Simulation summary

When Nb2LiKO6 (R3) is calculated with SevenNet-0 (machine-learned potential), the G_VRH is 20.76 GPa, the Young's modulus (Voigt–Reuss–Hill average) is 53.60 GPa, the ω_max(Γ) of the simulation cell is 745.8 cm^-1, the Poisson's ratio (Voigt–Reuss–Hill average) is 0.291, the speed of sound (longitudinal, polycrystalline) is 4.513 km/s and the transverse elastic wave velocity in the polycrystal is 2.449 km/s.

When Na4SiCN4 (C2/m) is calculated with PBEsol, the G_VRH is 18.93 GPa, the Young's modulus (Voigt–Reuss–Hill average) is 49.25 GPa, the ω_max(Γ) of the simulation cell is 1971 cm^-1, the mixing energy relative to Na2CN2 and Na2SiN2 in the C2/m structure is 27.03 meV/atom, the Poisson's ratio (Voigt–Reuss–Hill average) is 0.301 and the speed of sound (longitudinal, polycrystalline) is 5.505 km/s.

We ran PET-OMAD-S (machine-learned potential) on Al2Ag3Sr (P6/mmm) and found that its G_VRH is 32.74 GPa, its Young's modulus (Voigt–Reuss–Hill average) is 85.08 GPa, its second-order elastic constant C11 is 100.5 GPa, its second-order elastic constant C12 is 46.13 GPa, its second-order elastic constant C13 is 53.78 GPa and its second-order elastic constant C33 is 137.4 GPa.

We ran PBEsol on Mg2MnGaN4 (Pmn21) and found that its G_VRH is 60.47 GPa, its Young's modulus (Voigt–Reuss–Hill average) is 159.9 GPa, its maximum atom-resolved spin moment is 1.546 μB, its Poisson's ratio (Voigt–Reuss–Hill average) is 0.323, its speed of sound (longitudinal, polycrystalline) is 7.519 km/s and its transverse elastic wave velocity in the polycrystal is 3.848 km/s.

We ran PET-MAD-S 1.6+D3(BJ) (machine-learned potential) on W2S3Te (R3m) and found that its G_VRH is 33.63 GPa, its Young's modulus (Voigt–Reuss–Hill average) is 84.37 GPa and its Poisson's ratio (Voigt–Reuss–Hill average) is 0.254.

We ran MEAM (force field) on Pd8Fe (I4/mmm) and found that its G_VRH is 47.98 GPa, its Young's modulus (Voigt–Reuss–Hill average) is 132.5 GPa, its second-order elastic constant C11 is 258.8 GPa, its second-order elastic constant C12 is 129.3 GPa, its second-order elastic constant C13 is 167.0 GPa and its second-order elastic constant C33 is 222.3 GPa.

We ran EAM (force field) on Cu2Ta3 (I4/mmm) and found that its G_VRH is 42.64 GPa, its Young's modulus (Voigt–Reuss–Hill average) is 115.0 GPa, its second-order elastic constant C11 is 146.7 GPa, its second-order elastic constant C12 is 117.8 GPa, its second-order elastic constant C13 is 110.5 GPa and its second-order elastic constant C33 is 170.1 GPa.

When ZnRhScMg (F-43m) is calculated with MACE-MPA-0 (machine-learned potential), the G_VRH is 30.28 GPa, the Young's modulus (Voigt–Reuss–Hill average) is 81.11 GPa, the second-order elastic constant C11 is 104.5 GPa, the second-order elastic constant C12 is 73.99 GPa, the second-order elastic constant C44 is 47.73 GPa and the Poisson's ratio (Voigt–Reuss–Hill average) is 0.339.